[DFT-PBEsol] tetragonal PbTiO3 with a 180° domain wall parallel to (110), with a and b clamped to SrTiO3 (remark: the same calculation in r2SCAN+rVV10 missed its lab check): wall thickness 2ξ for a tanh profile = 2.9 Å